Computed values

Formula  Symmetry  Case  Theory  Calculated E_gap [eV]
trigonal InAl₃N₂As₂  No. 156  applied [11̄00]–[112̄0] shear of +3.6%  SOGGA  0.0